First-principles data

Calculations on the first transition state in the aqueous cleavage of the Ge-O bond of Ge(OH)3-OSiH3 (a cluster model of SiGe's oxide) by acid hydrolysis with H3O⁺ (4 further explicit waters, etchant at 1 mol/L, associative path; at this point: Ge-O forms) with ωB97M-V/SMD//B3LYP-D4 yield a Wiberg bond index of the Ge–O bond to the leaving group of 0.70, a q_IAO(central Ge) of 1.77 e, an IAO charge on the leaving O of -0.96 e and a Wiberg index for the partially formed Ge-O bond of 0.10. With ωB97M-V/SMD//B3LYP-D4, we obtain for the reaction intermediate for aqueous wet-etch cleavage of the Ge-O bond in GeH(SiH3)2-OH, a cluster representing SiGe, by acid hydrolysis with H3O⁺ (3 further explicit waters, etchant at 1 mol/L, associative path; at this point: adduct) a Wiberg bond index of the Ge–O bond to the leaving group of 0.15, a q_IAO(central Ge) of 0.44 e and an IAO charge on the leaving O of -0.74 e. Calculations on the second transition state in the aqueous cleavage of the Ge-O bond of Ge(GeH3)(OH)2-OGeH3 (a cluster model of germanium's native oxide) by HCl (3 further explicit waters, etchant at 1 mol/L, its parts already together, associative path; at this point: Ge-O breaks) with ωB97M-V/SMD//B3LYP-D4 yield a Wiberg bond index of the Ge–O bond to the leaving group of 0.08, a q_IAO(central Ge) of 1.16 e and an IAO charge on the leaving O of -0.82 e.